Calculated properties

At the PBEsol on HSE06 geometries level, a Cd–Cd defect pair (Cd_Ga–Cd_Ga) in wurtzite GaN (space group P6_3mc) (charge +1, spin 3/2, about C1 symmetry, nucleus: Ga with 4 N at 1.94 Å, 3.86 Å from the atom with the most spin) (remark: the isotropic part lacks core polarization) shows an isotropic ⁶⁹Ga hyperfine coupling a of -14.3 MHz and an axial ⁶⁹Ga hyperfine coupling b (A∥ = a + 2b) of 0.43 MHz.